Compound & Space group & Functional & Median phonon energy weighted by contribution to the resistivity at 77 K [meV] \\
\hline
Zr$_2$Mg & R$\bar{3}$m & DFT (r2SCAN) & 9.8 \\
antiperovskite Pt$_3$SrP & - & PBEsol+SOC & 5.8 \\
La4Pd3Ag & Pmm2 & DFT (r2SCAN) & 7.6 \\
Pd$_5$Ca & P6/mmm & DFT (r2SCAN) & 9.0 \\
Sn$_4$Pt$_3$ & R$\bar{3}$m & DFT (r2SCAN) & 7.4 \\
B2 OsZr & - & DFT (r2SCAN) & 18 \\
Sn$_2$Zn$_2$Ba & P4/nmm & DFT (r2SCAN) & 8.0 \\
Sc$_3$Ge$_2$S & Immm & DFT (r2SCAN) & 14 \\
Cu$_3$BiSe$_4$ & I$\bar{4}$2m & DFT (r2SCAN) & 6.8 \\
Ti$_2$GeSi & Amm2 & DFT (r2SCAN) & 20 \\
Nb2SnC MAX phase & P63/mmc & DFT (r2SCAN) & 16 \\
Al$_3$PtCa$_3$Ge$_2$ & P$\bar{6}$2m & PBEsol+SOC & 18 \\